Computed values

Task: estimate the r2SCAN meta-GGA result for MnPt15Zn4 (P4/mmm).
Answer: local magnetic moment on Mn 4.02 μB

Q: What does r2SCAN meta-GGA give for Ba4CaNb3O12 (Im-3m)?
A: The local magnetic moment on Nb is 0.13 μB.

Q: What does r2SCAN+rVV10 give for FrAgUSe3 (Cmcm)?
A: The local magnetic moment on U is 2.03 μB.

Task: estimate the r2SCAN+U result for Cu3SnO4 (I-42m).
Answer: local magnetic moment on O 0.07 μB

Q: What does r2SCAN meta-GGA give for Sc4AuC2Bi (P-6m2)?
A: The local magnetic moment on Au is 0.04 μB.

Task: estimate the r2SCAN+rVV10 result for Na3CmI6 (C2).
Answer: Cm local moment mCm 6.83 μB

Task: estimate the r2SCAN+rVV10 result for Ba3FeS5 (Pnma).
Answer: local magnetic moment on Fe 3.17 μB

Task: estimate the r2SCAN meta-GGA result for CrCoRuSi (F-43m).
Answer: local magnetic moment on Cr 2.00 μB, local magnetic moment on Co 1.21 μB, local magnetic moment on Ru -0.11 μB and local magnetic moment on Si -0.04 μB

Task: estimate the r2SCAN+U result for FePdIrO6 (P-31c).
Answer: local magnetic moment on Fe 3.81 μB, local magnetic moment on Pd 0.12 μB, local magnetic moment on Ir -0.63 μB and local magnetic moment on O -0.06 μB

Task: estimate the r2SCAN meta-GGA result for FeNiSn4 (P4/mcc).
Answer: local magnetic moment on Fe 2.50 μB and local magnetic moment on Sn -0.03 μB

Q: What does r2SCAN+rVV10 give for KCeNpS4 (Imma)?
A: The local magnetic moment on Ce is 0.88 μB and the local magnetic moment on Np is 3.04 μB.

Task: estimate the r2SCAN+U result for CaCu3Mn2Ru2O12 (C2/m).
Answer: local magnetic moment on Mn 3.31 μB and local magnetic moment on Ru -1.20 μB

Task: estimate the r2SCAN meta-GGA result for Hf2VCr3 (R-3m).
Answer: local magnetic moment on Hf 0.08 μB and local magnetic moment on V 0.70 μB

Q: What does r2SCAN+rVV10 give for C38H24Co2N6O10 (P-1)?
A: The local magnetic moment on Co is 2.50 μB.

Task: estimate the r2SCAN+rVV10 result for K3Ce3MgS8 (R-3m).
Answer: local magnetic moment on Ce 0.39 μB

Task: estimate the r2SCAN meta-GGA result for Rb3CaAs2O6 (P-3m1).
Answer: local magnetic moment on O 0.09 μB